Calculated properties

When ordered Ga0.5Al0.5Sb in I-42d is calculated with r²SCAN+rVV10, the ρ_calc is 4.90 g/cc, the energy relative to competing phases is 3 meV/atom and the energy of cohesion is 3.31 eV/atom. When LiCuSi in P63/mmc is calculated with DFT-r2SCAN, the ρ_calc is 4.24 g/cc, the energy relative to competing phases is 73 meV/atom, the energy of cohesion is 3.53 eV/atom and the electronic DOS g(EF) is 0.24 per eV per atom. We ran DFT-r2SCAN on Li5Be2Si2 in P-3m1 and found that its ρ_calc is 1.63 g/cc, its energy relative to competing phases is 42 meV/atom, its energy of cohesion is 2.94 eV/atom and its electronic DOS g(EF) is 0.09 per eV per atom. When CoAl4 in Cmmm is calculated with DFT-r2SCAN, the ρ_calc is 3.71 g/cc, the energy relative to competing phases is 72 meV/atom, the energy of cohesion is 4.05 eV/atom and the electronic DOS g(EF) is 0.20 per eV per atom. We ran DFT-r2SCAN on Au3Si4P4H in Cmc21 and found that its ρ_calc is 5.63 g/cc, its energy relative to competing phases is 27 meV/atom and its energy of cohesion is 3.92 eV/atom. When ScBe2 in P6/mmm is calculated with DFT-r2SCAN, the ρ_calc is 2.53 g/cc, the energy relative to competing phases is 113 meV/atom, the energy of cohesion is 3.93 eV/atom and the electronic DOS g(EF) is 0.48 per eV per atom. We ran DFT-r2SCAN on tantalum monocarbide (TaC) in P63/mmc and found that its ρ_calc is 14.11 g/cc, its energy relative to competing phases is 50 meV/atom, its energy of cohesion is 8.42 eV/atom and its electronic DOS g(EF) is 0.20 per eV per atom. In experiments on TaC (B1, Fm-3m), the cohesive energy is 1635 kJ/mol. In experiments on TaC (face-centred cubic, Fm-3m), the density is 14.3 g/cm³. When Ti3Ru3AsP2 in P-6 is calculated with r²SCAN+rVV10, the ρ_calc is 7.72 g/cc, the energy relative to competing phases is 2 meV/atom, the energy of cohesion is 6.02 eV/atom and the electronic DOS g(EF) is 0.69 per eV per atom.